First-principles data

Formula & Space group & Functional & Energy of formation [eV per atom] \\
\hline
BS2 & P21/c & r2SCAN+rVV10 & -0.45 \\